{"compound": "the gas-phase ligand exchange PtH2(CH3)Cp + AlH3 → PtH3Cp + AlH2(CH3)", "method": "ωB97M-V//ωB97X-D3(BJ)", "remark": "not checked against measurements", "ΔH_r(T = 298 K) [kJ/mol]": -73.5, "reaction Gibbs energy Δ_rG at 100 °C and 1 bar [kJ/mol]": -88.8, "reaction Gibbs energy Δ_rG at 200 °C and 1 bar [kJ/mol]": -92.6, "reaction Gibbs energy Δ_rG at 300 °C and 1 bar [kJ/mol]": -96.4, "reaction Gibbs energy Δ_rG at 400 °C and 1 bar [kJ/mol]": -100.2}
{"compound": "gas-phase oxidative addition CuCp + CH3OH → CuH(CH3O)Cp", "method": "PBE0-D3(BJ)//ωB97X-D3(BJ)", "remark": "the same calculation in ωB97M-V missed its lab check on transition metals' reaction enthalpies; a species has a lower, rearranged form", "ΔH_r(T = 298 K) [kJ/mol]": 57.6}
{"compound": "the gas-phase protolysis MoO(NH2)3Cl + NH3 → MoO(NH2)4 + HCl", "method": "ωB97M-V//ωB97X-D3(BJ)", "remark": "this method missed its lab check on transition metals' reaction enthalpies", "ΔH_r(T = 298 K) [kJ/mol]": 101.8, "reaction Gibbs energy Δ_rG at 100 °C and 1 bar [kJ/mol]": 101.7, "reaction Gibbs energy Δ_rG at 200 °C and 1 bar [kJ/mol]": 101.6, "reaction Gibbs energy Δ_rG at 300 °C and 1 bar [kJ/mol]": 101.2, "reaction Gibbs energy Δ_rG at 400 °C and 1 bar [kJ/mol]": 100.7}
{"compound": "gas-phase formation of RuOClF3 and SiH2ClF from RuOF4 and SiH2Cl2 via ligand exchange", "method": "PBE0-D3(BJ)//ωB97X-D3(BJ)", "remark": "not checked against measurements", "ΔH_r(T = 298 K) [kJ/mol]": -81.1}
{"compound": "vapor-phase conversion of Ir(CH2CHCH2)(CO)3 and N2O to IrO(CH2CHCH2)(CO)3 and N2 via oxygen transfer", "method": "CCSD(T)//ωB97X-D3(BJ)", "remark": "the same calculation in ωB97M-V missed its lab check on transition metals' reaction enthalpies; a species has a lower, rearranged form", "ΔH_r(T = 298 K) [kJ/mol]": -30.2}
{"compound": "gas-phase formation of SiF2(NH2)2 and HF from SiF3NH2 and NH3 by protonolysis", "method": "ωB97M-V//ωB97X-D3(BJ)", "ΔH_r(T = 298 K) [kJ/mol]": 70.8, "reaction Gibbs energy Δ_rG at 100 °C and 1 bar [kJ/mol]": 75.7, "reaction Gibbs energy Δ_rG at 200 °C and 1 bar [kJ/mol]": 76.5, "reaction Gibbs energy Δ_rG at 300 °C and 1 bar [kJ/mol]": 76.9, "reaction Gibbs energy Δ_rG at 400 °C and 1 bar [kJ/mol]": 77.1}
{"compound": "gas-phase formation of In(C2H5)3 and Zn(C2H5)F from In(C2H5)2F and Zn(C2H5)2 via ligand exchange", "method": "PW6B95-D3(BJ)//ωB97X-D3(BJ)", "remark": "not checked against measurements", "ΔH_r(T = 298 K) [kJ/mol]": 10.0}
{"compound": "vapor-phase conversion of Ru(CO)3 and N2O to RuO(CO)3 and N2 via oxygen transfer", "method": "PW6B95-D3(BJ)//ωB97X-D3(BJ)", "remark": "the same calculation in ωB97M-V missed its lab check on transition metals' reaction enthalpies", "ΔH_r(T = 298 K) [kJ/mol]": -233.7}
{"compound": "gas-phase formation of Ti(CH3O)4 and HCl from Ti(CH3O)3Cl and CH3OH by protonolysis", "method": "CCSD(T)//ωB97X-D3(BJ)", "remark": "the same calculation in ωB97M-V missed its lab check on transition metals' reaction enthalpies", "ΔH_r(T = 298 K) [kJ/mol]": 31.6}
{"compound": "gas-phase protolysis TaH2(NH2)Cp2 + NH3 → TaH(NH2)2Cp2 + H2", "method": "PW6B95-D3(BJ)//ωB97X-D3(BJ)", "remark": "the same calculation in ωB97M-V missed its lab check on transition metals' reaction enthalpies", "ΔH_r(T = 298 K) [kJ/mol]": 14.4}
{"compound": "gas-phase formation of Ta(CH3)3Br2 and Al(CH3)2Br from Ta(CH3)2Br3 and Al(CH3)3 via ligand exchange", "method": "ωB97M-V//ωB97X-D3(BJ)", "remark": "not checked against measurements", "ΔH_r(T = 298 K) [kJ/mol]": -23.0, "reaction Gibbs energy Δ_rG at 100 °C and 1 bar [kJ/mol]": -23.9, "reaction Gibbs energy Δ_rG at 200 °C and 1 bar [kJ/mol]": -24.4, "reaction Gibbs energy Δ_rG at 300 °C and 1 bar [kJ/mol]": -24.9, "reaction Gibbs energy Δ_rG at 400 °C and 1 bar [kJ/mol]": -25.6}
{"compound": "gas-phase formation of BBr2N(CH3)2 and HBr from BBr3 and HN(CH3)2 by protonolysis", "method": "PBE0-D3(BJ)//ωB97X-D3(BJ)", "ΔH_r(T = 298 K) [kJ/mol]": -78.4}
{"compound": "the gas-phase insertion TaH3Cp2 + SiH2 → TaH2(SiH3)Cp2", "method": "ωB97M-V//ωB97X-D3(BJ)", "remark": "this method missed its lab check on transition metals' reaction enthalpies", "ΔH_r(T = 298 K) [kJ/mol]": -261.9, "reaction Gibbs energy Δ_rG at 100 °C and 1 bar [kJ/mol]": -203.5, "reaction Gibbs energy Δ_rG at 200 °C and 1 bar [kJ/mol]": -187.2, "reaction Gibbs energy Δ_rG at 300 °C and 1 bar [kJ/mol]": -171.0, "reaction Gibbs energy Δ_rG at 400 °C and 1 bar [kJ/mol]": -154.7}
{"compound": "gas-phase formation of WBr4I and AlBrI2 from WBr5 and AlI3 via ligand exchange", "method": "PW6B95-D3(BJ)//ωB97X-D3(BJ)", "remark": "not checked against measurements; strong spin-orbit coupling is left out", "ΔH_r(T = 298 K) [kJ/mol]": -10.3}
{"compound": "gas-phase formation of MoO(CH3CH2O)Cl3 and HCl from MoOCl4 and CH3CH2OH by protonolysis", "method": "PW6B95-D3(BJ)//ωB97X-D3(BJ)", "remark": "the same calculation in ωB97M-V missed its lab check on transition metals' reaction enthalpies", "ΔH_r(T = 298 K) [kJ/mol]": -36.6}
{"compound": "gas-phase insertion reaction of SiF2 with SiCl(CH3)3 giving CH3Si(CH3)2SiClF2", "method": "PBE0-D3(BJ)//ωB97X-D3(BJ)", "ΔH_r(T = 298 K) [kJ/mol]": -139.1}
{"compound": "the gas-phase silylation Sn(N(CH3)2)4 + Si2H6 → Sn(N(CH3)2)3(SiH3) + SiH3N(CH3)2", "method": "r2SCAN-D4//ωB97X-D3(BJ)", "remark": "not checked against measurements", "ΔH_r(T = 298 K) [kJ/mol]": -67.0}
{"compound": "the gas-phase oxidative addition Ir(acac)(CO)2 + NH3 → IrH(acac)(NH2)(CO)2", "system": "acac: acetylacetonate", "method": "ωB97M-V//ωB97X-D3(BJ)", "remark": "this method missed its lab check on transition metals' reaction enthalpies", "ΔH_r(T = 298 K) [kJ/mol]": 54.5, "reaction Gibbs energy Δ_rG at 100 °C and 1 bar [kJ/mol]": 107.6, "reaction Gibbs energy Δ_rG at 200 °C and 1 bar [kJ/mol]": 122.0, "reaction Gibbs energy Δ_rG at 300 °C and 1 bar [kJ/mol]": 136.2, "reaction Gibbs energy Δ_rG at 400 °C and 1 bar [kJ/mol]": 150.2}
{"compound": "the gas-phase protolysis AlH(CH3O)(CH3) + CH3OH → AlH(CH3O)2 + CH4", "method": "CCSD(T)//ωB97X-D3(BJ)", "ΔH_r(T = 298 K) [kJ/mol]": -138.5}
{"compound": "gas-phase formation of W(CH3CH2O)Cl4 and HCl from WCl5 and CH3CH2OH by protonolysis", "method": "r2SCAN-D4//ωB97X-D3(BJ)", "remark": "the same calculation in ωB97M-V missed its lab check on transition metals' reaction enthalpies; strong spin-orbit coupling is left out", "ΔH_r(T = 298 K) [kJ/mol]": -48.6}
{"compound": "gas-phase formation of WO(CH3)4 and Al(CH3)2Cl from WO(CH3)3Cl and Al(CH3)3 via ligand exchange", "method": "CCSD(T)//ωB97X-D3(BJ)", "remark": "not checked against measurements", "ΔH_r(T = 298 K) [kJ/mol]": 0.1}
{"compound": "gas-phase formation of Rh(PH2)(CO)2 and HCl from RhCl(CO)2 and PH3 by protonolysis", "method": "r2SCAN-D4//ωB97X-D3(BJ)", "remark": "the same calculation in ωB97M-V missed its lab check on transition metals' reaction enthalpies", "ΔH_r(T = 298 K) [kJ/mol]": 37.5}
{"compound": "gas-phase SiH2Cl2 activation by IrH(CO)3 through oxidative addition to yield IrH(SiH2Cl)Cl(CO)3", "method": "ωB97M-V//ωB97X-D3(BJ)", "remark": "this method missed its lab check on transition metals' reaction enthalpies", "ΔH_r(T = 298 K) [kJ/mol]": -47.9, "reaction Gibbs energy Δ_rG at 100 °C and 1 bar [kJ/mol]": 16.8, "reaction Gibbs energy Δ_rG at 200 °C and 1 bar [kJ/mol]": 34.9, "reaction Gibbs energy Δ_rG at 300 °C and 1 bar [kJ/mol]": 53.0, "reaction Gibbs energy Δ_rG at 400 °C and 1 bar [kJ/mol]": 71.0}
{"compound": "gas-phase formation of BH2Br and AlH2Br from BHBr2 and AlH3 via ligand exchange", "method": "PBE0-D3(BJ)//ωB97X-D3(BJ)", "remark": "not checked against measurements", "ΔH_r(T = 298 K) [kJ/mol]": -82.2}